Calculated properties

formula, case, theory, remark, segregation energy from a substitutional site in bulk CoSi2 (negative if bound) [eV]
Ru_Co at the Si-terminated CoSi2(111)/Ta-terminated WC-type TaN(0001) coincidence interface, "substituting for Co 1.8 Å from the interface plane, one solute atom per 0.86 nm², matched at 7:12 surface cells, rotated by 10.9°, TaN strained by -2.2% and -2.2%", DFT (r2SCAN), "not checked against measurements; an idealized interface, with no sites tried inside the TaN", -0.87